{"compound": "barium rhodium germanide (BaRh2Ge2)", "space_group": "I4/mmm, tetragonal", "system": "(101)-oriented surface, 11.8 Å slab", "method": "DFT-PBEsol", "DOS within ~0.2 eV of EF [states/eV per atom]": 0.682}
{"compound": "HfTi4MoN6", "space_group": "C2/m", "system": "(100) surface, 9.1 Å film", "method": "DFT-HSE06", "DOS within ~0.2 eV of EF [states/eV per atom]": 0.229}
{"compound": "KPrTe4", "space_group": "P4/nbm", "system": "(100) surface, 10.2 Å film", "method": "DFT-PBEsol", "DOS within ~0.2 eV of EF [states/eV per atom]": 1.302, "maximum local spin moment [Bohr magnetons]": 2.137}
{"compound": "Se", "space_group": "Cmcm, orthorhombic", "method": "DFT-r2SCAN", "DOS within ~0.2 eV of EF [states/eV per atom]": 0.260}
{"compound": "(001)-oriented K2NiF4-type K2CoF4 surface", "system": "19.6 Å slab", "method": "DFT-PBEsol", "DOS within ~0.2 eV of EF [states/eV per atom]": 0.698, "near-EF spin polarization [%]": -99.97, "maximum local spin moment [Bohr magnetons]": 2.615}
{"compound": "Ca3Rh intermetallic", "space_group": "Pnma, orthorhombic", "system": "(100)-oriented surface, 7.6 Å slab", "method": "DFT-PBEsol", "remark": "doubtful", "DOS within ~0.2 eV of EF [states/eV per atom]": 0.649}
{"compound": "HfNi2Si2", "space_group": "I4/mmm", "method": "DFT-r2SCAN", "DOS within ~0.2 eV of EF [states/eV per atom]": 0.486}
{"compound": "W5Mo7", "space_group": "C2/m", "system": "(100) surface, 13.3 Å film", "method": "DFT-r2SCAN", "remark": "doubtful", "DOS within ~0.2 eV of EF [states/eV per atom]": 0.601}